copper silver cobalt bromide (CuAgCoBr₄) (I4̄) (+3% uniaxial strain along [110]) was studied in SOGGA, where its net spin moment equals 0.43 Bohr magnetons per atom. MnN (I4/mmm) was studied in vdW-DF-cx, where its net spin moment equals 0.00 Bohr magnetons per atom. manganese iron cobalt arsenide (Mn₂FeCoAs₈) (C2/m) was studied in r2SCAN (remark: doubtful: it relaxed to a cell whose proportions differ from the given one's by over 8%), where its net spin moment equals 0.52 Bohr magnetons per atom. Within HISS, HfFe₂Pd₉ intermetallic (P3̄m1) (remark: not the ground state) is found to have a net spin moment of 0.73 Bohr magnetons per atom. NiCo₃ intermetallic (Pm3̄m) was studied in PBEsol, where its net spin moment equals 1.39 Bohr magnetons per atom. Within PBEsol, MnFeIn₂ intermetallic (Fm3̄m) is found to have a net spin moment of 1.26 Bohr magnetons per atom. FePd7 (Fm-3m) was studied in PBEsol+SOC, where its net spin moment equals 0.66 Bohr magnetons per atom. lithium ruthenium bismuth oxide (LiRuBi₂O₆) (R3) was studied in r2SCAN (remark: not the ground state), where its net spin moment equals 0.30 Bohr magnetons per atom.